First-principles data

formula  system  functional  remark  result
amorphous SiO2 with 4.1 OH per nm²  C atom (in a molecule with no bond to the surface; bonded to 2 H, C and I) of intact adsorbed EtI, coverage 0.69 per nm²  HSE06 ΔSCF on r2SCAN+rVV10 geometries  its lab check passed, but had no case like this; one small patch, and a learned potential made the glass; the surface is metastable, as it has a lower form  C 1s core-electron binding energy (CEBE) from the adsorbate-free substrate's vacuum level on a scale anchored to one measured line 291.07 eV
amorphous InGaZnO_x (In/Ga/Zn molar ratio 2/1/1)  18 Zn atoms, melt-quench model no. 7, without defects  HSE06 on r2SCAN geometries  such values missed their lab check; a learned potential made the glass  overall mean magnitude of the ⁶⁷Zn NMR quadrupolar coupling C_Q 26.8 MHz; magnitude of the ⁶⁷Zn quadrupole coupling constant C_Q averaged over the 14 atoms with 4 O nearest neighbors 24.9 MHz; magnitude of the ⁶⁷Zn quadrupole coupling constant C_Q averaged over the 3 atoms with 5 O nearest neighbors 27.4 MHz
w-AlN:La with La at 8.33% of cation sites  (0001) epitaxial film, 0% biaxial strain, alloy modeled by one Al44La4N48 SQS  r2SCAN+rVV10  not checked against measurements  a 3.179 Å; c-axis lattice constant 5.074 Å
amorphous Ga2O3  O atom (bonded to 3 Ga; 3.56 Å from the defect) at interstitial H (charge +1; as a hydroxyl; nearest metals Ga at 2.3 Å, Ga at 2.3 Å, Ga at 2.8 Å, Ga at 2.8 Å and Ga at 3.2 Å)  LAK on r2SCAN geometries  such values missed their lab check; a learned potential made the glass  ¹⁷O QCC (C_Q) 4.79 MHz
an adatom of C on free-standing monolayer 1T-SnS2  -  rev-vdW-DF2  the same atoms are lower as another defect; not checked against measurements  binding energy of the free neutral atom to the sheet (positive if bound) 3.81 eV
indium gallium oxide (amorphous, 1 In per 5 Ga)  Ga atom (bonded to 4 O; 3.94 Å from the defect) at an O vacancy holding one H (charge +1; as H on metal; the missing O was bonded to 1 In and 3 Ga; nearest metals Ga at 2.0 Å, In at 2.3 Å, Ga at 2.4 Å, Ga at 2.9 Å and In at 3.6 Å)  r²SCAN  not checked against measurements; a learned potential made the glass; without the cell's charged background, about 0.2 eV higher per unit of positive charge; with the core hole its sign may differ  Ga 1s BE shift (initial state only) vs. mean Ga BE of the defect-free film 0.24 eV; initial-state contribution to the Ga 1s binding energy shift, referenced to the same atom with no defect present 0.07 eV
amorphous In-Ga-Zn oxide (In:Ga:Zn = 1:3:6)  In atom (neighbours O at 2.10, 2.12, 2.16, 2.19 and 2.35 Å; nearest metal Ga at 2.87 Å; 3.74 Å from the defect) at an O vacancy (charge +2; the missing O was bonded to 2 Ga and 1 Zn; nearest metals Ga at 1.8 Å, Zn at 2.0 Å, Ga at 2.7 Å, Zn at 3.0 Å and Zn at 3.5 Å)  r²SCAN  such values missed their lab check, which had only other elements; a learned potential made the glass; includes a lasting rearrangement of the glass  QCC C_Q for In-115 -125 MHz; quadrupole asymmetry parameter η 0.67
amorphous In-Ga-Zn oxide (In:Ga:Zn = 5:1:6)  H atom (of a hydroxyl; nearest O at 1.011 and 1.61 Å; its O has Zn at 2.04 Å (which has 5 O), Zn at 2.09 Å (4 O), In at 2.22 Å (6 O)) at an O vacancy holding two H (charge +2; as one H on metal and a hydroxyl; the missing O was bonded to 2 In and 1 Ga; nearest metals Ga at 1.7 Å, In at 2.1 Å, Zn at 3.2 Å, In at 3.3 Å and Zn at 3.4 Å)  r²SCAN  such values missed their lab check, which had only other elements; a learned potential made the glass  ²H C_Q 0.170 MHz; quadrupole asymmetry parameter η 0.07
reaction HCOOH* → HCO* + OH* on Ru(0001) precovered with 1.9 (Cp) per nm²  surface cell area 1.59 nm²  r2SCAN+rVV10//rev-vdW-DF2  the same calculation in rev-vdW-DF2 missed its lab check on clean surfaces' barriers; a reactant or product has no intact minimum; the top lies below the separated reactants or products  E_a from the adsorbed reactant -0.05 eV
freestanding ZrO2 membrane with (111) faces and 5 cation layers, derived from the polar oIII polymorph (Pca2_1)  polar axis: c, adsorbed HF: 4 per face, cell area: 46 Å²  r2SCAN on r2SCAN+rVV10 geometries  not checked against measurements  relative energy of the parent bulk polymorph, referenced to bulk monoclinic P21/c 50.0 meV per cation
gaseous BH2(OSiMe3)  name: (trimethylsiloxy)borane  ωB97M-V//ωB97X-D3(BJ)  -  ΔE for cation relaxation from the neutral equilibrium structure -0.69 eV
interstitial F at the Σ9(221)[1-10] STGB in CsCl-type RuAl  segregant areal density 1.25 nm^-2  RPBE  not checked against measurements  segregation energy relative to the equivalent site in bulk RuAl (negative if bound), most stable site -2.52 eV